Computed values

With optB88-vdW//rev-vdW-DF2, we obtain for the reaction Ru(C2H5)Cp(CO)2* + O* → Ru(CH3CH)Cp(CO)2* + OH* on Ru(10-11) (remark: the same calculation in rev-vdW-DF2 missed its lab check) an activation barrier from the separately adsorbed reactants of 1.54 eV.

Calculations on CH3C(O)2CHC(C)O* + O* -> CH3C(O)2CC(C)O* + OH* on Mo (110) with r2SCAN+rVV10//rev-vdW-DF2 (remark: the same calculation in rev-vdW-DF2 missed its lab check) yield an activation barrier from the separately adsorbed reactants of 2.09 eV.

With RPBE//rev-vdW-DF2, we obtain for the reaction cyclo[CCHCH(O)CHCHCH]* + O* → cyclo[CCCH(O)CHCHCH]* + OH* on Ir(211) an activation barrier from the separately adsorbed reactants of 1.74 eV.

With optB88-vdW//rev-vdW-DF2, we obtain for the reaction Rh(EtCp)* + O* → Rh* + cyclo[C(CH2CH3)(O)CHCHCHCH]* on Rh(211) (remark: the same calculation in rev-vdW-DF2 missed its lab check; the saddle is only one stage's, and another may be higher; DFT didn't follow the whole path) an activation barrier from the separately adsorbed reactants of 2.14 eV.